First-principles data

According to PBEsol on HSE06 geometries, an oxygen vacancy next to zirconium-site gallium in monoclinic zirconia (space group No. 14) (charge 0, spin 1/2, on the O site with 3 Zr at a mean 2.09 Å, about C1 symmetry, nucleus: Zr with 6 O at 2.04 to 2.26 Å, with the most spin) (remark: hardly checked against measurements for such a metal; this charge is never the stable one; the orbital term is left out, and may be large; the isotropic part lacks core polarization) has an axial ⁹¹Zr hyperfine coupling b (A∥ = a + 2b) of -12.1 MHz.